C40 NbSi2 (P6422, no. 181) by r²SCAN => states at the Fermi level 0.34 per eV per atom
SrIn4 (Cmcm) by r²SCAN => states at the Fermi level 0.49 per eV per atom